First-principles data

Within LAK on r²SCAN geometries, Si-doped InP (F-43m, 6.25% of In sites substituted, 1.2×10²¹ cm⁻³) (ordered neutral dopants, r2SCAN+rVV10 lattice parameters of the pristine host, spin-orbit coupling neglected) (remark: the same calculation in HSE06 missed its lab check) is found to have a Burstein–Moss shift of the undoped host at the same electron concentration in the rigid-band approximation of 1.008 eV, an optical effective mass of the undoped host in the rigid-band approximation at the same electron concentration of 0.326 mₑ and an unscreened plasma frequency ħω_p (rigid-band model of the undoped host, same electron density) of 2.28 eV.

ZnO (P63mc) with Br on 6.25% of the O sites (2.6×10²¹ cm⁻³) (periodic array of neutral dopants, at the undoped r2SCAN lattice, no spin-orbit coupling) was studied in HSE06 on r²SCAN geometries (remark: this method missed its lab check), where its Burstein–Moss shift of the undoped host at the same electron concentration in the rigid-band approximation equals 1.999 eV, its optical effective mass of the undoped host in the rigid-band approximation at the same electron concentration equals 0.550 mₑ and its unscreened plasma frequency ħω_p (rigid-band model of the undoped host, same electron density) equals 2.57 eV.

Within TASK on r²SCAN geometries, tellurium-doped germanium (Fd-3m) with a substitutional dopant concentration of 6.8×10²⁰ cm⁻³ (1.56 at.%) (neutral dopants arranged periodically, fixed undoped r2SCAN cell, without spin-orbit interaction, E$_c$ evaluated at L) (remark: the same calculation in HSE06 missed its lab check) is found to have a Burstein–Moss shift of the undoped host at the same electron concentration in the rigid-band approximation of 0.694 eV, an optical effective mass of the undoped host in the rigid-band approximation at the same electron concentration of 0.194 mₑ and an unscreened plasma frequency ħω_p (rigid-band model of the undoped host, same electron density) of 3.11 eV.

InP (F-43m) with Se on 1.56% of the P sites (3.1×10²⁰ cm⁻³) (periodic array of neutral dopants, at the undoped r2SCAN+rVV10 lattice, no spin-orbit coupling) was studied in TASK on r²SCAN geometries (remark: the same calculation in HSE06 missed its lab check; the sampled k-points may miss some valleys), where its increase in the absorption threshold energy on adding the same number of electrons to the undoped host in jellium equals 0.703 eV, its electron optical effective mass (undoped host, same electron concentration, jellium background) equals 0.266 mₑ and its bare plasma frequency ω$_p$ of the dopant-free host with equally many electrons in jellium equals 1.26 eV.

boron-doped germanium (Fd-3m) with a substitutional dopant concentration of 8.1×10²⁰ cm⁻³ (1.85 at.%) (neutral dopants arranged periodically, fixed undoped r2SCAN cell, without spin-orbit interaction, E$_c$ evaluated at L) was studied in r2SCAN (remark: the same calculation in HSE06 missed its lab check), where its Burstein–Moss shift ΔE$_{BM}$ (undoped host, rigid bands, same hole concentration) equals 0.677 eV, its rigid-band optical mass of the undoped host at the same hole density equals 0.293 mₑ and its unscreened intraband plasma energy ħω_p of the dopant-free host with the Fermi level rigidly shifted to the same hole density equals 1.95 eV.

Mg-substituted InP (F-43m, 3.12% Mg occupancy on the In site, 6.1×10²⁰ cm⁻³) (ordered neutral dopants, r2SCAN+rVV10 lattice parameters of the pristine host, spin-orbit coupling neglected) was studied in TASK on r²SCAN geometries (remark: the same calculation in HSE06 missed its lab check), where its increase in the optical absorption threshold energy equals 0.370 eV, its hole optical effective mass equals 0.516 mₑ and its unscreened free-carrier plasma energy equals 1.28 eV.

the β polymorph of Ga$_2$O$_3$ (C2/m) with 9.5×10²⁰ cerium atoms per cm³ in place of 2.5% of its gallium atoms (periodic neutral impurity centers, 6 O in the first coordination shell, pristine r2SCAN lattice vectors, non-SOC calculation) was studied in LAK on r²SCAN geometries (remark: the same calculation in HSE06 missed its lab check; dopant states pin the Fermi level, so the carrier count is an estimate), where its Burstein–Moss shift of the undoped host at the same electron concentration in the rigid-band approximation equals 0.479 eV, its optical effective mass of the undoped host in the rigid-band approximation at the same electron concentration equals 0.339 mₑ and its unscreened plasma frequency ħω_p (rigid-band model of the undoped host, same electron density) equals 1.00 eV.

GaN in the P63mc structure containing 6.1×10²⁰ oxygen impurities per cubic centimeter on 1.39% of the nitrogen lattice positions (without spin-orbit coupling, periodic arrangement of neutral dopant atoms, undoped bulk r2SCAN cell dimensions) was studied in r2SCAN (remark: the same calculation in HSE06 missed its lab check), where its Burstein–Moss shift of the undoped host at the same electron concentration in the rigid-band approximation equals 1.088 eV, its optical effective mass of the undoped host in the rigid-band approximation at the same electron concentration equals 0.370 mₑ and its unscreened plasma frequency ħω_p (rigid-band model of the undoped host, same electron density) equals 1.51 eV.

Within TASK on r²SCAN geometries, Te-substituted InP (F-43m, 3.7% Te occupancy on the P site, 7.3×10²⁰ cm⁻³) (ordered neutral dopants, r2SCAN+rVV10 lattice parameters of the pristine host, spin-orbit coupling neglected) (remark: the same calculation in HSE06 missed its lab check; the sampled k-points may miss some valleys) is found to have an increase in the absorption threshold energy on adding the same number of electrons to the undoped host in jellium of 0.815 eV, an electron optical effective mass (undoped host, same electron concentration, jellium background) of 0.287 mₑ and a bare plasma frequency ω$_p$ of the dopant-free host with equally many electrons in jellium of 1.87 eV.

Within LAK on r²SCAN geometries, Ge-doped GaAs (F-43m, 6.25% of Ga sites substituted, 1.4×10²¹ cm⁻³) (without spin-orbit coupling, periodic arrangement of neutral dopant atoms, undoped bulk r2SCAN cell dimensions) (remark: the same calculation in HSE06 missed its lab check) is found to have a Burstein–Moss shift of the undoped host at the same electron concentration in the rigid-band approximation of 0.758 eV, an optical effective mass of the undoped host in the rigid-band approximation at the same electron concentration of 0.249 mₑ and an unscreened plasma frequency ħω_p (rigid-band model of the undoped host, same electron density) of 2.76 eV.

Si-doped InP (F-43m, 6.25% of P sites substituted, 1.2×10²¹ cm⁻³) (ordered neutral dopants, r2SCAN+rVV10 lattice parameters of the pristine host, spin-orbit coupling neglected) was studied in r2SCAN (remark: the same calculation in HSE06 missed its lab check), where its Burstein–Moss shift ΔE$_{BM}$ (undoped host, rigid bands, same hole concentration) equals 0.519 eV, its rigid-band optical mass of the undoped host at the same hole density equals 0.540 mₑ and its unscreened intraband plasma energy ħω_p of the dopant-free host with the Fermi level rigidly shifted to the same hole density equals 1.77 eV.

Within r2SCAN, Cd-substituted GaAs (F-43m, 3.12% Cd occupancy on the Ga site, 6.9×10²⁰ cm⁻³) (without spin-orbit coupling, periodic arrangement of neutral dopant atoms, undoped bulk r2SCAN cell dimensions) (remark: the same calculation in HSE06 missed its lab check) is found to have an increase in the optical absorption threshold energy of 0.349 eV, a hole optical effective mass of 0.418 mₑ and an unscreened free-carrier plasma energy of 1.50 eV.